Calculated properties

At the HSE06 level, RbNa2GeF8 (space group P2/m, monoclinic) shows a calculated E_gap of 4.36 eV.